Computed values

* bare Cu(111), reaction Si(nPr)(OMe)3 → C6H15O3Si* + H* (by C-H scission; Si(nPr)(OMe)3 = trimethoxy(propyl)silane), 1.48 nm² cell: RPBE//r2SCAN+rVV10 (remark: not checked against measurements) reaction energy (from the separated reactants to the adsorbed products, with the surface annealed) 1.90 eV